Computed values

Within HSE06+BSE, FrRb2TaO4 (I-42m, no. 121) is found to have a ground-state direct-exciton binding energy of 0.879 eV and a refractive index at 589 nm including excitonic effects of 1.751.
TaWIr6 (P4/mmm, no. 123) was studied in r2SCAN+rVV10, where its electronic DOS in a window of about ±0.2 eV centered on the Fermi energy equals 0.396 states/eV per atom.
Within PET-OMat-S (machine-learned potential), Ga2Al3PAs4 (R3m, no. 160) is found to have a B0 of 67 GPa.
thortveitite (scandium disilicate) (+3% (100) biaxial strain, out-of-plane dimension fixed) was studied in HSE06, where its calculated minimum direct band gap equals 6.121 eV, its strain energy equals 23.64 meV/atom and its average in-plane normal stress (+ tensile, − compressive) equals 10.43 GPa.
Zn2SnSiAs4 (I-42m) (at 0.5 GPa) was studied in HSE06, where its unit cell dimension a equals 5.696 angstrom, its unit cell dimension c equals 11.47 angstrom, its mass density equals 5.151 g/cm3, its nearest-neighbor distance averaged over all atoms equals 2.424 angstrom, its shortest center-to-vertex distance in the Zn coordination polyhedron equals 2.451 angstrom and its distance from zinc to the furthest atom in its first coordination sphere equals 2.451 angstrom.
CaY2Pt2Au (I4mm, no. 107) was studied in optB86b-vdW (remark: doubtful: it includes the strain energy of another functional's geometry), where its enthalpy of formation equals -1.06 eV per atom.
Ba2ZnO2ClBr (I4mm, no. 107) was studied in GAM, where its B0 equals 38 GPa.
Ti2PtNiAl2 (P-6m2) was studied in r²SCAN, where its cell volume per atom equals 14.6 Å^3/atom.